Task: estimate the r2SCAN meta-GGA result for KInCl4 (I41/a).
Answer: ⟨ε∞⟩ 2.618, static refractive index n(0) averaged over directions 1.618 and birefringence Δn (ne − no) -0.006